Simulation summary

Q: What does r²SCAN give for Sr16SnSi7O32 [P1] (window: 600 780)?
A: The wavenumber of the most intense Raman band in the 600–780 cm⁻¹ region is 775 cm-1, the Raman scattering efficiency of the strongest peak in the 600–780 cm⁻¹ range is 17.9 10⁻⁹ per cm and steradian, the differential Raman cross-section per unit volume summed over all non-LO lines between 600 and 780 cm⁻¹ is 36.1 10⁻⁹ per cm and steradian, the area of the most intense Raman band in the 600–780 cm⁻¹ range as a percentage of the full-spectrum area is 11 % and the maximum zone-center phonon frequency without the nonanalytic correction is 976 cm-1.